DFT results

With r2SCAN, we obtain for Sr substituting for La in LaScGa2 (space group P4/mmm) (1 in 8) a lattice constant a of 3.562 Å, a cell parameter along the c axis of 7.108 Å, an average bond length at the dopant site (14 nearest neighbors) of 3.394 Å and a volume change per atom of 0.403 %.

Calculations on Rb3RhH6 (space group Fm-3m) with r2SCAN yield a lattice constant a of 8.695 Å.